DFT results

PET-OMat-S (machine-learned potential) run on Mg2ZnSi (Amm2) (remark: without LO-TO splitting) finished: highest phonon wavenumber at q = 0 (without LO–TO splitting) = 308 cm⁻¹
rVV10 run on Ga-Ag compound GaAg₃ (Pm3̄m) (remark: without LO-TO splitting) finished: highest phonon wavenumber at q = 0 (without LO–TO splitting) = 152 cm⁻¹
PET-OMat-S (machine-learned potential) run on V-Al compound V₅Al (Cmmm), 15 GPa (remark: without LO-TO splitting) finished: highest phonon wavenumber at q = 0 (without LO–TO splitting) = 439 cm⁻¹
GGA-PBEsol run on PbZnSeTe (R3m), on the lattice of HgZnSeTe (remark: without LO-TO splitting) finished: highest phonon wavenumber at q = 0 (without LO–TO splitting) = 249 cm⁻¹